Nb₄Ru₅Al in P4/mmm, at the lattice parameters of Mo₄Ru₅Al
functional: PBEsol
D(E) averaged from about 0.2 eV below to about 0.2 eV above E_F: 1.013 states/eV per atom

Cu2Al5 in I4/mmm, -2.25% biaxial strain in the (100) plane, other dimensions held
functional: PBEsol
D(E) averaged from about 0.2 eV below to about 0.2 eV above E_F: 0.357 states/eV per atom
energy relative to the unstrained structure: 11.61 meV per atom
average in-plane stress (σ_xx + σ_yy)/2 (tensile > 0): -5.645 GPa

W₃Mo₄ in Fmm2
functional: BEEF-vdW
D(E) averaged from about 0.2 eV below to about 0.2 eV above E_F: 0.585 states/eV per atom

GdYAs2 in R-3m
functional: r2SCAN
D(E) averaged from about 0.2 eV below to about 0.2 eV above E_F: 0.080 states/eV per atom
electron spin polarization in an energy window around E_F: 27.81 %
maximum local spin moment: 6.794 μ_B

MoRu₂Co in Pmm2
functional: optB88-vdW
D(E) averaged from about 0.2 eV below to about 0.2 eV above E_F: 0.884 states/eV per atom

TaNbNi in Fmmm
functional: rev-vdW-DF2
D(E) averaged from about 0.2 eV below to about 0.2 eV above E_F: 1.117 states/eV per atom

Y₂Ag₅Si₂ in P4/mmm, at the lattice parameters of Y₂Pd₅Si₂
functional: r2SCAN+rVV10
D(E) averaged from about 0.2 eV below to about 0.2 eV above E_F: 0.463 states/eV per atom

θ-tantalum(III) nitride in P6̄m2
functional: LDA
D(E) averaged from about 0.2 eV below to about 0.2 eV above E_F: 0.037 states/eV per atom